[GGA-PBE] half-Heusler MgPtSb: magnetic moment = 0.00 μB per atom
[PBEsol, quasi-harmonic to first order] BaIn2O4 (P2_1/m): mean linear thermal expansion at 300 K by PBEsol = 9.3 10⁻⁶/K, mean linear thermal expansion from 300 to 1000 K by PBEsol = 10.4 10⁻⁶/K, mean Grüneisen parameter at 300 K by PBEsol = 1.28